1. Pt2SSeTe2 (P3m1): revPBE theoretical electronic band gap 0.00 eV
2. AsGa₄P₃ (Cm), +1.5% [010] uniaxial strain: HSE06@PBE theoretical electronic band gap 1.84 eV; vs experimental value: GaP0.75As0.25 (alloy, F-43m): band gap = 2.12 eV (300 K, indirect, single-crystal epitaxial film, optical measurement)
3. h-BN (P6₃/mmc): GW (G₀W₀@PBEsol) theoretical electronic band gap 5.11 eV; vs experimental value: band gap = 6.4 eV (hexagonal, approximate)
4. GeO₄Si (Cmmm), -1.5% [001] uniaxial strain: HSE06@PBE theoretical electronic band gap 4.80 eV
5. BaS₂Sn (P2₁/c), +1% [010] uniaxial strain: HSE06@PBE theoretical electronic band gap 2.24 eV; vs experimental value: unstrained BaS2Sn (monoclinic, P21/c): band gap = 2.4 eV
6. MoS2, sheet, +1.5% biaxial strain in its plane: HSE06 hybrid DFT theoretical electronic band gap 2.11 eV
7. MoNbN2 (P-6m2), +1.6% uniaxial strain along [0001]: revPBE theoretical electronic band gap 0.00 eV
8. Hf₂O₈TiZr (Pm), -3.6% [001] uniaxial strain: HSE06 hybrid DFT theoretical electronic band gap 4.66 eV